DFT results

We ran r2SCAN on trigonal InBaP (P3m1, No. 156) and found that its density is 4.979 g/cm3, its ⟨d_NN⟩ is 2.905 Å, its cell parameter a is 4.338 Å, its unit cell dimension c is 5.794 Å and its average of the 3 shortest interatomic distances from the Ba site is 3.156 Å.
We ran PBEsol on hexagonal WAs2 (P6422, No. 181) and found that its density is 11.60 g/cm3, its ⟨d_NN⟩ is 2.691 Å, its cell parameter a is 4.685 Å, its unit cell dimension c is 7.537 Å and its average of the 10 shortest interatomic distances from the W site is 2.763 Å.
We ran PBEsol on rhombohedral CdPb3Se4 (R-3m, No. 166) and found that its density is 8.145 g/cm3, its ⟨d_NN⟩ is 2.966 Å, its cell parameter a is 4.235 Å, its unit cell dimension c is 41.34 Å and its average of the 6 shortest interatomic distances from the Cd site is 2.857 Å.
When RbNa2LaI6 (R3) is calculated with r2SCAN, the density is 3.829 g/cm3, the ⟨d_NN⟩ is 3.232 Å, the cell parameter a is 8.275 Å, the unit cell dimension c is 22.63 Å and the average of the 6 shortest interatomic distances from the Rb site is 3.665 Å.